Calculated properties

| Formula | Symmetry | Theory | Calculated band-gap energy [eV] |
|---|---|---|---|
| MgCd₂ZnTe₃S | No. 8 | HSE | 1.8 |